formula & space group & system & functional & remark & result \\
\hline
Pb$_{2}$Lu (100) surface & I4/mmm & 9.6 Å thick film & r²SCAN & - & surface energy σ 0.8 J/m^2 \\
Zr6N6TeS2 & P-31m & - & r²SCAN & - & theoretical band-gap energy 0.6 eV \\
SnGe2Si9 & Cm & neutral Sn interstitial, 36-atom cell, from the pure elements & SevenNet-l3i5 (machine-learned potential) & - & defect formation enthalpy ΔH$_{f}$ 3.4 eV \\
BiY$_{2}$O$_{2}$ & I4/mmm & Ru-on-Y substitution, substitution level 1/10 & r²SCAN & - & lattice constant a 3.853 Å; unit-cell parameter c 13.66 Å; mean dopant–neighbour distance over the 4 closest atoms 2.022 Å; relative variation of the volume per atom 0.494 % \\
ZnCd$_{2}$S$_{2}$Se & R3 & neutral vacant S site (next to 2 Cd and 2 Zn), 48-atom host supercell, chemical potentials taken from the elemental phases & SCAN+rVV10 & doubtful: it includes the strain energy of another functional's geometry & defect formation enthalpy ΔH$_{f}$ 3.0 eV \\
Au5Cu4 & I4/mmm & - & SevenNet-0 (machine-learned potential) & - & lowest zone-centre optic mode frequency (negative when imaginary) 39.54 1/cm \\
ScSrP (100) surface & P4/nmm & 10.4 Å thick film & MS1 & - & theoretical band-gap energy 0.0 eV \\
Zr7TaCo2Ni2 & Cmm2 & - & EAM (force field) & - & incompressibility 135 GPa \\
Ta4BiS7 & R-3m & far pair & HSE12s & doubtful: it includes the strain energy of another functional's geometry & pair association energy (negative favors association) -0.047 eV \\
Ba$_{4}$SiCl$_{4}$ (110) surface & C2/m & 13.2 Å thick film & MS1 & - & valence band maximum below the vacuum level 2.7 eV \\
InYSe$_{3}$ (010) surface & P2$_{1}$/m & 4.1 Å thick film & HSE & - & theoretical lowest direct band-gap energy E$_{dir}$ 2.611 eV \\
hexagonal close-packed aluminium & - & substitutional Ga, substitution level 1/48 & r2SCAN+SOC & - & density of states N(E) averaged over approximately E$_{F}$ ± 0.4 eV 0.403 states/eV per atom \\
hafnium(IV) sulfide (HfS$_{2}$) & Fd$\bar{3}$m & (001) facet, 12.8 Å thick film & HLE17 & - & CBM depth below vacuum 6.2 eV \\
Ti2SiAsTe2 & - & neutral As-on-Ti antisite in a sheet, 24-atom cell, from the pure elements & HSE & doubtful: it includes the strain energy of another functional's geometry & defect formation enthalpy ΔH$_{f}$ 3.8 eV \\
Sr2Pt3Al4Ge & P-4m2 & - & r²SCAN & - & lattice constant a 4.371 Å; unit-cell parameter c 10.46 Å \\
MnIrBa$_{2}$O$_{6}$ & Fm$\bar{3}$m & - & r2SCAN+rVV10 & - & density of states N(E) averaged over approximately E$_{F}$ ± 0.4 eV 0.393 states/eV per atom; spin polarization near E$_{F}$ -23.21 %; maximum spin magnetic moment on a single atom 3.381 Bohr magnetons \\
AlZr$_{6}$Mg & P4/mmm & In-on-Mg substitution, substitution level 1/4 & PET-OMat-S (machine-learned potential) & - & energy of substitution -1.1 eV \\
YScCTe & P63mc & (11-20) surface, 7.3 Å film & GGA-PBEsol & - & valence band maximum below the vacuum level 4.0 eV \\
Y2Pt2In3 & C2/m & (100) surface, 9.5 Å film & PET-OMAD-S (machine-learned potential) & - & surface energy σ 1.2 J/m^2 \\
ZrGa2-type Al$_{2}$Ti & - & Ru-on-Al substitution (site 1 of 3), substitution level 1/24 & r²SCAN & - & energy of substitution -0.2 eV \\
Nb4CrN5 & I4/m & - & r²SCAN & - & incompressibility 306 GPa \\
CsRb2Ag3As2 & R-3m & neutral As vacancy, 32-atom cell & HSE & doubtful & theoretical largest energy gap near the Fermi level 1.363 eV; net spin magnetization integrated over the cell 0.252 Bohr magnetons; maximum spin magnetic moment on a single atom 0.007 Bohr magnetons \\
Sb$_{3}$AsTe$_{3}$ & C2/m & - & HSE06+D3(BJ) & - & density of states N(E) averaged over approximately E$_{F}$ ± 0.4 eV 0.107 states/eV per atom \\
CaTi2Ga4 & I4/mmm & (100) surface, 10.2 Å film & PET-OMat-S (machine-learned potential) & - & surface energy σ 1.4 J/m^2 \\
MnCd$_{4}$Se$_{4}$Te & I$\bar{4}$ & P-on-Te substitution, substitution level 1/4 & GGA-PBEsol & - & theoretical largest energy gap near the Fermi level 0.275 eV; theoretical HOMO-LUMO gap 0.000 eV \\
PtTa2Se6 & C2/m & sheet, 1 layer & r2SCAN+rVV10 & - & cleaving energy 0.4 J/m^2 \\
InHgAsSe & R3m & Cd-on-In substitution, substitution level 1/7 & vdW-DF2 & - & energy of substitution 0.7 eV \\
Sn$_{2}$Ta (101) surface & I4/mcm & 4.3 Å thick film & MS-PBEl & doubtful: it includes the strain energy of another functional's geometry & surface energy σ 1.0 J/m^2 \\
Ca$_{2}$SrO$_{3}$ (10$\bar{1}$0) surface & P$\bar{3}$m1 & 12.0 Å thick film & sX-LDA & - & theoretical lowest direct band-gap energy E$_{dir}$ 1.446 eV \\
Ga$_{3}$PdMg$_{2}$ & P6$_{3}$/mmc & - & PET-OMat-S (machine-learned potential) & - & shear modulus (VRH average) 16.75 GPa; E$_{Hill}$ 46.54 GPa; single-crystal elastic constant C11 82.87 GPa; single-crystal elastic constant C12 62.33 GPa; single-crystal elastic constant C13 54.24 GPa; single-crystal elastic constant C33 130.8 GPa \\
Ni$_{3}$CoFe$_{2}$ (10$\bar{1}$0) surface & P$\bar{3}$m1 & 8.5 Å thick film & DFT-LDA & - & net magnetic moment μ 1.5 μB/atom \\
Mg3Y2Si3N8 & Pm & neutral N vacancy (site 1 of 6), 32-atom cell, from the pure elements & r²SCAN & - & defect formation enthalpy ΔH$_{f}$ 3.1 eV \\